| Crystal | Space group | Case | Functional | Result |
|---|---|---|---|---|
| In3MgBa | I-4m2 | +0.5% biaxial strain in the (001) plane | SevenNet-0 (machine-learned potential) | lowest optical phonon at the zone centre (negative if imaginary) 24.97 cm⁻¹ |
| SnAuHf4N2 | P-6m2 | - | PET-OMat-S (machine-learned potential) | elastic constant C44 80.44 GPa; Poisson's ratio (Hill average) 0.305; longitudinal speed of sound in a polycrystal 4.339 km/s; transverse speed of sound in a polycrystal 2.298 km/s; elastic Debye temperature 300.9 K |
| Ga2B2P3Sb | R3m | - | PET-MAD-S 1.6 (machine-learned potential) | elastic constant C44 58.67 GPa; Poisson's ratio (Hill average) 0.221; Vickers hardness (empirical estimate) 10.51 GPa; longitudinal speed of sound in a polycrystal 6.592 km/s; transverse speed of sound in a polycrystal 3.945 km/s; elastic Debye temperature 501.1 K |
| AgBSe2 | C2/c | - | vdW-DF3-opt1 | hole mass (harmonic mean over directions) 0.579 m_e |